Computed values

Compound & Space group & Case & Theory & Remark & Result \\
\hline
bare (010) surface of NiSi (space group Pnma, b < a and b < c) & - & surface Si atom (bonded to 4 Ni and Si, and to Si of the adsorbate; 0.1 Å above the adsorbate-free surface's top heavy atom) beside intact adsorbed SiH3Cl, at a coverage of 0.89/nm² & r²SCAN ΔSCF on r²SCAN+rVV10 geometries & its lab check passed, but had no case like this; the thin slab distorts; the surface is metastable, as it has a lower form; partly dissociated, with a bond stretched by over 18%; at best metastable, as a reacted form is lower & Fermi-referenced Si 2p3/2 XPS binding energy calibrated to a single measured peak 99.11 eV; Si 2p3/2 chemical shift referenced to the substrate's own Si 2p3/2 line -0.46 eV; Si 2p3/2 XPS shift due to initial-state effects, measured from the substrate's own peak -0.47 eV; final-state contribution to the Si 2p3/2 core-level shift relative to the substrate peak 0.01 eV \\
AlEt3 adsorbed on bare β-Ga2O3(010) & - & coverage 0.73 per nm², reacted: split into AlC4H10 (on Ga and O) and C2H5 (on Ga), 1 Al-C bond opened & rev-vdW-DF2//r²SCAN+rVV10 & not checked against measurements; counts from the monomer, though the vapour can be largely dimers; the surface is metastable, as it has a lower form; other products may be lower & energy change on reactive adsorption of the gas-phase molecule (negative if exothermic) -4.70 eV \\
amorphous In-Ga oxide (In:Ga = 1:2) & - & O atom (bonded to 3 In and 1 Ga; 3.35 Å from the defect) at an O vacancy (charge 0; the missing O was bonded to 2 In and 2 Ga; nearest metals Ga at 1.5 Å, In at 1.9 Å, In at 2.3 Å, Ga at 2.5 Å and Ga at 3.4 Å) & HSE06 on r²SCAN geometries & such values missed their lab check; a learned potential made the glass & ¹⁷O quadrupolar coupling constant C_Q -2.48 MHz \\
Ti solute at the Σ3 (112)[1-10] STGB in fcc Rh & - & areal solute density 1/0.71 nm⁻² & RPBE & the same calculation in r2SCAN missed its lab check & impurity segregation energy from substitutional solution in bulk rhodium, energetically most favourable site (negative if bound) 0.04 eV \\
reaction BC* → B* + C* on Si-terminated IrSi(011) (axes b < a < c) & - & - & rev-vdW-DF2 & - & transition-state B–C bond length for the bond being broken 2.25 Å; ν_imag of the transition state (magnitude, slab frozen) 65 cm^-1; net charge on the adsorbate at the saddle point (Bader partitioning) -1.13 e; zero-point energy correction to the forward activation energy -0.06 eV \\
amorphous In-Ga-Zn oxide (In:Ga:Zn = 10:1:1) & - & O atom (bonded to 3 In; to 3 In and 1 Zn without the defect; 4.00 Å from the defect) at interstitial H (charge +1; as a hydroxyl; nearest metals Ga at 2.4 Å, In at 2.6 Å, In at 2.9 Å, In at 3.1 Å and In at 3.3 Å) & LAK on r²SCAN geometries & such values missed their lab check; a learned potential made the glass; includes a lasting rearrangement of the glass & ¹⁷O quadrupolar coupling constant C_Q 3.01 MHz \\
Ir(acac) + NH3 → IrH(acac)(NH2) (oxidative addition, gas phase) & - & acac: acetylacetonate & transition-state theory with Eckart tunneling on ωB97M-V//ωB97X-D3(BJ) & this method missed its lab check on rates; in ωB97M-V at 300 °C it's limited by collisions, so only an upper bound; overstated, as the saddle lies below the reactants; may be far slower at low pressure & common logarithm of the high-pressure limiting rate coefficient in cm³ molecule⁻¹ s⁻¹ at 100 °C -9.3; common logarithm of the high-pressure limiting rate coefficient in cm³ molecule⁻¹ s⁻¹ at 200 °C -9.2; common logarithm of the high-pressure limiting rate coefficient in cm³ molecule⁻¹ s⁻¹ at 300 °C -9.2; common logarithm of the high-pressure limiting rate coefficient in cm³ molecule⁻¹ s⁻¹ at 400 °C -9.2 \\
*CHCHO → *C2H2 + *O over Ir(111) & - & - & harmonic transition-state theory on RPBE//rev-vdW-DF2 & - & lg(k_fwd/s⁻¹) at 200 °C -2.6; lg(k_fwd/s⁻¹) at 300 °C 0.1; lg(k_fwd/s⁻¹) at 400 °C 2.0; log₁₀(k_−1/s⁻¹), reverse step, per site with θ = 1 for each reacting adsorbate, T = 300 °C 0.4 \\
clean (-111)-oriented monoclinic HfO2 surface & - & In atom (bonded to 3 C, and to O of the surface) of intact adsorbed InMe3, at a coverage of 0.76/nm² & r²SCAN ΔSCF on r²SCAN+rVV10 geometries & not checked against measurements & In 3d5/2 BE shift (ref. In with 3 C neighbors in InMe3 gas) -1.39 eV; initial-state part of the In 3d5/2 shift (relative to In bonded to 3 C in gaseous InMe3) -0.14 eV; final-state (screening) part of the In 3d5/2 shift (relative to In bonded to 3 C in gaseous InMe3) -1.25 eV \\
bare (101)-oriented anatase TiO2 substrate & - & ordered monolayer of the thiol C12H26S (R-SH → RS* + H*, R = dodecyl, H* on a surface anion) & optB88-vdW on rev-vdW-DF2 geometries & not checked against measurements; a small difference, which magnifies errors; at one density or more, protons moved, so the layer isn't quite the equation's product & ΔE per added molecule (2.58 → 3.45 molecules/nm², ΔE < 0 favorable) -2.0 eV; ΔE per added molecule (3.45 → 5.17 molecules/nm², ΔE < 0 favorable) -2.1 eV \\
substitutional Sn atom in the top layer of Ru(0001) & - & - & RPBE on rescaled rev-vdW-DF2 geometries & the same calculation in rev-vdW-DF2 missed its lab check on pure metals & E_f(Sn_Ru) with μ_Sn from solid α-Sn and μ_Ru from solid Ru -1.58 eV; segregation energy relative to the equivalent site 4.2 Å below the surface (negative if this site is favored) -2.41 eV \\
bare W(110) & - & bis(ethylbenzene)molybdenum adsorbed on a full inhibitor layer of 3-hexyne (bound by hexyne → C6H9* + ½ H2; 3.4 per nm²), 1.48 nm² cell, gas at 10 Pa & transition-state theory on r²SCAN+rVV10 & not checked against measurements; a structure isn't fully relaxed; with estimated vibrations & log10 θeq of the intact molecule at 250 °C, neglecting reactions -7.2 \\
Mo(110) (clean surface) & - & reaction [C5H4N]* + Mo(NtBu)2(NMe2)2 → NMe2* + [C5H4N]Mo(NtBu)2(NMe2)* (Mo(NtBu)2(NMe2)2 = bis(tert-butylimido)bis(dimethylamido)molybdenum) at a full inhibitor layer of pyridine (bound by pyridine → C5H4N* + ½ H2; 4.6 per nm²), less one molecule per cell,, supercell area of 1.54 nm² & optB88-vdW//r²SCAN+rVV10 & not checked against measurements; from a constrained structure, not a true saddle; its electronic state is in doubt & transition-state energy relative to the adsorbed state 2.23 eV \\
heavily doped InGaZnO4 (R3m) in which 3.1×10²¹ cerium atoms per cm³ replace 25% of the indium atoms & - & Ga/Zn layer-ordered crystal, periodic neutral dopants, pristine r2SCAN cell, no SOC & DFT (r2SCAN) & not checked against measurements; dopant states pin the Fermi level, so the carrier count is an estimate & rigid-band EF − E_CBM of the pure host at equal electron concentration 0.913 eV; D(EF) for rigid bands of the pure host at matched electron density 1.3e+21 per eV per cm³ \\
amorphous In-Ga-Zn-O (In:Ga:Zn = 2:1:1) & - & Zn atom (neighbours O at 1.93, 1.95, 2.01 and 2.17 Å; nearest metal In at 2.97 Å; 2.18 Å from the defect) at an O vacancy (charge +1; the missing O was bonded to 3 In and 1 Zn; nearest metals In at 2.1 Å, Zn at 2.2 Å, In at 2.3 Å, In at 2.5 Å and Ga at 3.3 Å) & HSE06 on r²SCAN geometries & a learned potential made the glass; it may ionize in a larger cell; this form is never the stable one in HSE06 & spin-up minus spin-down s-electron count in the atomic PAW sphere 0.008 electrons; on-site p spin magnetisation within the PAW radius 0.004 electrons; local d spin magnetization in the PAW sphere 0.003 electrons \\
neodymium-doped HfO2 in the polar Pca2_1 phase, Nd on 18.8% of cation sites with compensating V_O on 4.69% of O sites & - & fully relaxed Hf26Nd6O61 supercell, one special quasi-random structure & DFT (r2SCAN) & not checked against measurements; the polar phase is strongly distorted & BH 200 GPa; VRH shear modulus 89 GPa \\
Fe + Ga system (two neutral atoms in free space) & - & ΔE = E_pair − ΣE_atom, lowest electronic state identified & scalar-relativistic LDA & not checked against measurements & interatomic potential energy U(r) at r = 0.25 Å 8495.7 eV; interatomic potential energy U(r) at r = 0.3 Å 5508.5 eV; interatomic potential energy U(r) at r = 0.35 Å 3782.1 eV; interatomic potential energy U(r) at r = 0.4 Å 2580.5 eV; interatomic potential energy U(r) at r = 0.45 Å 1771.5 eV; interatomic potential energy U(r) at r = 0.5 Å 1249.0 eV \\
amorphous InGaO_x (In/Ga = 1/1) & - & Ga atom (bonded to 5 O; 3.60 Å from the defect) at interstitial H (charge -1; as a hydroxyl; nearest metals Ga at 2.6 Å, In at 2.6 Å, In at 2.6 Å, In at 2.7 Å and In at 3.2 Å) & LAK on r²SCAN geometries & such values missed their lab check; a learned potential made the glass; it may ionize in a larger cell; metals trap two of the electrons, and in HSE06 such forms are almost never as stable as charge +1 & ⁷¹Ga quadrupolar coupling constant C_Q -21.0 MHz \\
beta-Si3N4 & No. 176 & S substituting for N (S(N)), charge -2, spin 1/2, on the N site with 3 Si at a mean 1.74 Å, about C1 symmetry, nucleus: Si with 4 N at 1.69 to 1.75 Å, 5.46 Å from the atom with the most spin & DD-PBE0 on HSE06 geometries & this charge is never the stable one & net unpaired spin inside the atomic Voronoi polyhedron 0.005 electrons \\
hydroxylated α-cristobalite SiO2(101) with 4.9 single silanols per nm² & - & reaction O-SiH(NMe2)2* + O3 → O-Si(NMe2)2(OOOH)* (oxidant's insertion; following O-H* + SiH(NMe2)3 → O-SiH(NMe2)2* + HNMe2; the grafted Si is bonded to one O of the surface), surface supercell of 1.63 nm² & rev-vdW-DF2//r²SCAN+rVV10 & not checked against measurements & adsorption energy before reaction, E(adsorbed) − E(separated) -0.61 eV; product energy referenced to the separated reactants -3.39 eV; E_rxn at the most stable site found (product vs. separated reactants) -3.43 eV \\
gas-phase silylation reaction SiBr4 + SiH4 → SiH3SiBr3 + HBr & - & - & ωB97M-V//ωB97X-D3(BJ) & - & transmission coefficient κ (Eckart tunneling, highest TS, 100 °C) 1.7; transmission coefficient κ (Eckart tunneling, highest TS, 200 °C) 1.4; transmission coefficient κ (Eckart tunneling, highest TS, 300 °C) 1.2; transmission coefficient κ (Eckart tunneling, highest TS, 400 °C) 1.2 \\
the gas-phase dissociative ionization e⁻ + SCl3 → SCl2 + Cl⁺ + 2 e⁻ & - & - & r²SCAN-D4//ωB97X-D3(BJ) & not checked against measurements & Eth (thermochemical, 0 K) 14.20 eV \\
Se at the Σ5 (210)[001] symmetric tilt grain boundary in fcc Cu & - & one solute atom per 0.86 nm² & DFT (PBEsol) & only its sign in r2SCAN was checked against measurements & solute-induced change in the work of separation per solute atom in the Rice-Wang model, lowest-energy site on either fracture surface (negative = embrittling) -1.78 eV \\
reactant complex for gas-phase abstraction from IrH(CO)4 by atomic hydrogen to give Ir(CO)4 and H2 & - & spin doublet & ωB97X-D3(BJ) & - & ΔS(298 K, 1 bar) relative to separated reactants -51.2 J/(mol K); Σq_Hirshfeld (atoms of reactant 1) 0.00 e; fragment spin population of reactant 1 0.01 \\